First-principles data

When the (11-20) surface of MgCdSe2 (space group R-3m) (7.9 Å film) is calculated with MACE-MPA-0 (machine-learned potential), the γ_surf is 0.41 J/m^2.